Calculated properties

formula  space group  case  theory  remark  calculated smallest direct gap [eV]
B$_{3}$N$_{2}$Sb  P6$_{3}$/mmc, no. 194  -  DFT-HSE06  -  0.319
ordered Sn$_{0.2}$Si$_{0.3}$Ge$_{0.5}$  R3m, no. 160  -  r2SCANh  doubtful: the step to a band edge, which was taken from another method's bands, may not hold here  0.281
SnSrHfTiO6  Pmm2  -  DFT-HSE06  -  3.836
α-GeTe  R3m  +0.8% biaxial strain in the (0001) plane  HSE06@PBE  -  0.785
Ga$_{5}$AlAs$_{6}$  Cm, no. 8  +1% biaxial strain in (001), no Poisson relaxation  mBJ  -  1.432
cubic cesium lead fluoride  -  -  mBJ  -  4.228
KBiHf$_{2}$O$_{6}$  Pmm2, no. 25  at a pressure of 7.5 GPa  HSE06@PBE  -  5.275
ordered Si$_{0.5}$Ge$_{0.5}$  Pmm2, no. 25  (001) biaxial strain, ε = +1.5%  DFT (LDA)  -  0.374